Computed values

compound & space group & case & theory & remark & result \\
\hline
amorphous SiO$_{2}$ with 4.1 OH per 100 Å² of surface & - & Ge2H6 adsorbed, 1.45 nm² surface unit cell & rev-vdW-DF2//r2SCAN+rVV10 & not checked against measurements; one patch of a glass that a learned potential made; the slab has a lower form & molecular adsorption energy (negative if bound) -0.52 eV \\
aqueous-phase redox equilibrium [SnCl$_{3}$(OH)$_{2}$(H$_{2}$O)]⁻ + 2 e⁻ + 2 H⁺ ⇌ [SnCl$_{3}$]⁻ + 3 H$_{2}$O & - & - & DLPNO-CCSD(T)/CBS//B3LYP-D4 plus ωB97M-V/SMD solvation with no outer waters & the same calculation in ωB97M-V/SMD missed its lab check; the method's mean absolute error on like measurements is 0.29 V & standard reduction potential vs SHE 0.47 V \\
amorphous InGaZnO$_{4}$ with 6.9 OH per 100 Å² of surface & - & reaction O-H* + Hf(NMe2)4 → O-Hf(NMe2)3* + HNMe2 (Hf(NMe2)4 = tetrakis(dimethylamido)hafnium) at a full inhibitor layer of aniline (bound by aniline + OH* → C6H6N* + H2O; 4.3 per nm²), less one molecule per cell,, supercell area 1.16 nm², p$_{gas}$ = 10 Pa & transition-state theory on r2SCAN+rVV10 & not checked against measurements; one patch of a glass that a learned potential made; the slab has a lower form; with estimated vibrations & log10 of the net rate per site in s⁻¹, ignoring competing reactions (150 °C) -6.8; log10 of the net rate per site in s⁻¹, ignoring competing reactions (250 °C) -6.7; log10 of the net rate per site in s⁻¹, ignoring competing reactions (350 °C) -6.7 \\
free-standing (001) slab of tetragonal (P42/nmc) ZrO$_{2}$ with 6 cation layers & - & indexed using lattice constants 3.6 × 3.6 × 5.2 Å, uncoated, variable-cell relaxation in plane, as-cut area basis & r2SCAN+rVV10 & not checked against measurements & energy of the crystal that it was cut from relative to the bulk monoclinic (P21/c) phase 60.9 meV per cation \\
In vacancy with 2 added H atoms near the amorphous HfO$_{2}$/amorphous In$_{3}$GaZn$_{2}$O$_{8}$ interface & - & a-In$_{3}$GaZn$_{2}$O$_{8}$ side of interface 1, d = 3.2 Å & HSE & one site in one model; the glass itself may hold the carrier; includes a wider rearrangement of the stack; this method missed its lab check & transition level above valence band of amorphous In3GaZn2O8 (+3/+2) 0.34 eV \\
scandium replacing gallium paired with oxygen replacing nitrogen at the 180-degree domain wall on (21-30) in wurtzite GaN & - & IDB* domain wall, kink-to-kink distance 2½ cells, step carried by the kinks already present, charge +1, two-site defect at (0.333, 0.667, 0) and (0.333, 0.667, -0.5) of the nonpolar parent unit cell, planar defect density of 1 per 87 Å² of wall & PBEsol on r2SCAN+rVV10 geometries & not checked against measurements & barrier for the same area of wall without the defect 1.095 eV \\
zinc(II) oxide & P6$_{3}$mc, No. 186 & S_O at the (0001) I2 stacking fault, in the q = 0 charge state & r²SCAN & - & Bader charge of S (on the site nearest the fault plane) -0.99 e; distance from S to its nearest atom (on the site nearest the fault plane) 2.24 Å; Bader charge of S (far from the fault) -1.00 e; distance from S to its nearest atom (far from the fault) 2.24 Å; relaxation volume (far from the fault) 11.8 Å³ \\
Al2Ti & Cmmm & interstitial C, with the a axis shorter than b & LAK + defect scattering theory & not checked against measurements & residual resistivity in the dilute limit (averaged over directions) 13.5 μΩ cm per at.% \\
SiHOH* dissociation into OH* and SiH* on Ru(10-15) & - & - & harmonic transition-state theory on optB88-vdW//rev-vdW-DF2 & the same calculation in rev-vdW-DF2 missed its lab check on barriers; the barrier may be far too high, as the path may not begin at the reactant's lowest pose & log10 of the forward rate constant in s⁻¹ (200 °C) 4.5; log10 of the forward rate constant in s⁻¹ (300 °C) 5.8; log10 of the forward rate constant in s⁻¹ (400 °C) 6.8; log10 of the backward rate constant in s⁻¹ (300 °C, per site at unit coverages) 0.3 \\
amorphous In-Ga-Zn oxide (In:Ga:Zn = 4:1:1) & - & O atom (bonded to 3 In; to 4 In without the defect; 3.24 Å from the defect) at an O vacancy holding two H (charge +2; as one H on metal and a hydroxyl; the missing O was bonded to 3 In and 1 Ga; nearest metals In at 2.2 Å, In at 2.2 Å, In at 2.3 Å, Ga at 2.4 Å and In at 3.1 Å) & r²SCAN & not checked against measurements; a learned potential made the glass; without the cell's charged background, about 0.2 eV higher per unit of positive charge; with the core hole its sign may differ & initial-state O 1s binding-energy shift (relative to its element's mean in the defect-free film) -0.22 eV; initial-state O 1s binding-energy shift (relative to the same atom without the defect) 0.05 eV \\
CH$_{3}$CH$_{2}$OH* → CH$_{2}$CH$_{2}$OH* + H* on Rh(111) already carrying 6.0 × 10¹⁴ Cl adatoms/cm² & - & 1.01 nm² surface supercell & optB88-vdW//rev-vdW-DF2 & not checked against measurements & reaction energy (each species adsorbed separately) 0.42 eV \\
transition state of the gas-phase reaction Ru(cyclo[CHCHCHCHN])(EtCp) + SiH(NH2)3 → RuH(cyclo[CHCHCHCHN]) + Si(NH2)3(cyclo[C(CH2CH3)CHCHCHCH]) & - & singlet path; second reactant: a molecular model of a hydride on nitride; surface modeled: silicon nitride & ωB97X-D3(BJ) & another of the model's groups binds in the highest saddle, which may lie too low & Ru-C distance (breaking bond) 2.29 Å; Ru-C Mayer bond order (breaking bond) 0.73; Si-H distance (breaking bond) 1.70 Å; Si-H Mayer bond order (breaking bond) 0.45; Ru-H distance (forming bond) 1.67 Å; Ru-H Mayer bond order (forming bond) 0.49 \\
amorphous indium gallium zinc oxide with an atomic ratio of In:Ga:Zn = 1:3:2 & - & O atom (bonded to 2 In and 1 Ga; 2.77 Å from the defect) at an O vacancy holding one H (charge +1; as H on metal; the missing O was bonded to 2 In, 1 Ga and 1 Zn; nearest metals Ga at 1.7 Å, In at 2.1 Å, In at 2.6 Å, Zn at 2.6 Å and Ga at 3.7 Å) & LAK on r2SCAN geometries & such values missed their lab check; a learned potential made the glass & quadrupole coupling C_Q of ¹⁷O 3.32 MHz \\
gaseous AlCl(NMe3) & - & name: chloro(trimethylamine)aluminium & CCSD(T)//ωB97X-D3(BJ) & not checked against measurements & vertical ionization energy 7.40 eV; adiabatic ionization energy 6.89 eV \\
one Cr adatom on free-standing monolayer h-BN with a Stone-Wales defect & - & deposited from above, final relaxed position, 72 atoms in the periodic sheet & r2SCAN+rVV10 & the atom heals the defect & highest filled level relative to the vacuum (on the atom's side) -3.99 eV; lowest empty level relative to the vacuum (on the atom's side) -2.38 eV \\
gaseous Se(NH2)(OiPr) & - & name: amido(isopropoxo)selenium & PBE0-D3(BJ)//ωB97X-D3(BJ) & not checked against measurements & vertical ionization energy 8.49 eV; adiabatic electron affinity 0.38 eV; anion vertical detachment energy 2.17 eV \\
adsorbate-free m-HfO$_{2}$(-111) & - & etch step PF3(g) → F (on 1 Hf) + PF2 (on 2 Hf and 1 O) (PF3 breaking its P-F bond), surface unit cell of 1.31 nm² & ωB97M-V//r2SCAN+rVV10 & not checked against measurements; the path starts from an adduct; the saddle covers only a later part of the step & activation barrier (from the adsorbed state) 0.05 eV; transition-state energy (relative to the separated reactants) -1.39 eV; overall barrier (largest rise from any state to a later one) 0.05 eV \\
the reaction AlH3(N(CH3)3)* → AlH2(N(CH3)3)* + H* on W(110) & - & - & rev-vdW-DF2 & it probably has a faster way to split & Al-H distance in the transition state (breaking bond) 2.06 Å; magnitude of the transition state's imaginary frequency (rigid slab) 461 cm-1; net Bader charge on the adsorbate in the transition state 0.11 e; zero-point correction to the forward barrier -0.05 eV \\
Si dangling bond back-bonded to three O atoms near the interface of SiO$_{2}$ on Si$_{0.75}$Ge$_{0.25}$(110) strained to Si & - & a-SiO$_{2}$ side of interface 2, d = 4.3 Å & r²SCAN & one site in one model; one charge is only metastable; a lower electronic state wasn't relaxed; the same calculation in HSE06 missed its lab check & transition level above valence band of Si0.75Ge0.25 (0/-1) 1.35 eV \\
MeSH adsorbed on Si(100)-(2×1), with one OH and one H on each dimer, and every OH on the same side of the row & - & 0.85 intact molecules per nm² & r2SCAN+rVV10 & - & net Bader charge on the adsorbate 0.05 e; vacuum level shift on adsorption 0.16 eV \\
tantalum incorporated on the molybdenum sublattice at the [1-10]-axis (112) symmetric tilt grain boundary of C11b-phase MoSi$_{2}$ & - & 4.89 solute atoms/nm² & r²SCAN & - & shortest Ta-Si distance 2.61 Å; Bader charge of the Ta solute 1.02 e; expansion normal to the boundary, relative to the clean one 0.10 Å \\
gaseous AlCl2(OtBu)⁻ & - & doublet, anion of: (tert-butoxo)dichloroaluminium & ωB97X-D3(BJ) & - & Hirshfeld charge on the Al atom 0.16 e; Hirshfeld charge on each Cl atom -0.36 e; Hirshfeld charge on the tert-butoxo ligand -0.43 e; Hirshfeld spin population on the Al atom 0.79; Hirshfeld spin population on each Cl atom 0.08; Hirshfeld spin population on the tert-butoxo ligand 0.05 \\
the reaction Mo(NH)F2* → MoNF2* + H* on Mo/N-terminated β-Mo2N(001) & - & - & r2SCAN+rVV10//rev-vdW-DF2 & the same calculation in rev-vdW-DF2 missed its lab check; the barrier may be too low, as DFT didn't follow the whole path & activation barrier from the adsorbed reactant 1.09 eV \\
amorphous indium gallium zinc oxide with an atomic ratio of In:Ga:Zn = 1:1:2 & - & O atom (bonded to 2 In and 1 Ga; 3.56 Å from the defect) at an O vacancy (charge +2; the missing O was bonded to 2 In and 2 Zn; nearest metals Zn at 2.0 Å, In at 2.4 Å, In at 2.4 Å, Zn at 3.0 Å and Ga at 3.4 Å) & LAK on r2SCAN geometries & such values missed their lab check; a learned potential made the glass; includes a lasting rearrangement of the glass & quadrupole coupling C_Q of ¹⁷O -3.52 MHz \\
aqueous cleavage of the Hf-O bond of Hf(OH)3-OTi(OH)3 (a cluster model of doped or mixed HfO2) by HF2⁻ & - & 3 additional explicit water molecules, 1 M etchant, pathway in which the metal first binds the incoming group & ωB97M-V/SMD//B3LYP-D4 & this method missed its lab check; includes the metal's uptake of water; the metal may hold too few waters; forms with a further bridge, which can be much lower, were left out & electronic energy of the fourth transition state relative to the separated reactants (Hf-O breaks) -139.8 kJ/mol; electronic energy of the product complex relative to the separated reactants -184.7 kJ/mol \\
(0001)-oriented α-Al$_{2}$O$_{3}$ with a hydroxylated surface, 15.3 bridge-bonded OH per nm² & - & reaction O-H* + ZrCp(NMe2)3 → O-Zr(C5H5)(NMe2)2* + HNMe2 (first ligand exchange), surface cell area 1.37 nm² & ωB97M-V//r2SCAN+rVV10 & not checked against measurements & adsorption energy before reaction (negative if bound) -1.15 eV; reaction energy (from the separated reactants to the separated products) -0.84 eV; reaction energy (from the separated reactants to the separated products, at the best site found) -1.54 eV; reaction energy (from the separated reactants to the adsorbed products, before desorption) -0.47 eV \\
amorphous indium gallium oxide with an atomic In:Ga ratio of 1:5 & - & O atom (bonded to 1 In and 2 Ga; 2.56 Å from the defect) at an O vacancy holding one H (charge +1; as H on metal; the missing O was bonded to 1 In and 3 Ga; nearest metals Ga at 2.0 Å, In at 2.3 Å, Ga at 2.4 Å, Ga at 2.9 Å and In at 3.6 Å) & r²SCAN & such values missed their lab check; a learned potential made the glass & quadrupole coupling C_Q of ¹⁷O 5.17 MHz; field-gradient asymmetry η 0.21 \\
CCCC(a) → 2 C2(a) over the Al/Sc-terminated Al$_{3}$Sc(111) facet & - & - & rev-vdW-DF2 & - & C-C distance in the transition state (breaking bond) 1.92 Å; magnitude of the transition state's imaginary frequency (rigid slab) 373 cm-1; zero-point correction to the forward barrier -0.06 eV \\
(001)Ge/Al$_{2}$O$_{3}$ structure & - & O atom (bonded to 4 Al at 1.82 to 1.96 Å; 2.7 Å into the amorphous Al2O3 from the interface) in a stack & HSE & one small model of the interface & intrinsic-atomic-orbital (IAO) charge of O (ground state) -0.87 e \\
c-indium(III) oxide & - & Mn diffusing interstitially, path: the lowest for long-range travel, charge +3 & r²SCAN & depends on the cell's size; a rival form or path lies close; the supercell may bias an open shell's anisotropy; not checked against measurements & lowest principal value of the saddle's elastic dipole less the ground state's orientation average (positive if it expands the crystal) 3.9 eV; middle principal value of the saddle's elastic dipole less the ground state's orientation average (positive if it expands the crystal) 6.3 eV; highest principal value of the saddle's elastic dipole less the ground state's orientation average (positive if it expands the crystal) 6.8 eV \\
GaAs (F-43m) with Si on 6.25% of the Ga sites (1.4×10²¹ cm⁻³) & - & periodic array of neutral dopants, at the undoped r2SCAN lattice, site symmetry -43m & r²SCAN & not checked against measurements & mean nearest-neighbor distance of Si 2.401 Å; displacement of Si from the lattice site 0.00 Å; mean nearest-neighbor distance of the replaced atom in the undoped host 2.454 Å \\
amorphous TiO$_{2}$ with 4.1 OH per 100 Å² of surface & - & reaction O-[C4H12NSi]* + MoO2Cl2 → O-MoOCl2(O[C4H12NSi])* at a full inhibitor layer of bis(dimethylamino)dimethylsilane (bound by SiMe2(NMe2)2 + H* → SiC4H12N* + C2H7N; 2.0 per nm²), supercell area 1.46 nm², p$_{gas}$ = 10 Pa & transition-state theory on rev-vdW-DF2//r2SCAN+rVV10 & not checked against measurements; one patch of a glass that a learned potential made; the product can fall back, so it assumes a further step that takes 1 s; with estimated vibrations & log10 of the net rate per site in s⁻¹, ignoring competing reactions (250 °C) -6.4; log10 of the net rate per site in s⁻¹, ignoring competing reactions (400 °C) -8.2; log10 of the net rate per site in s⁻¹, ignoring competing reactions (550 °C) -9.3 \\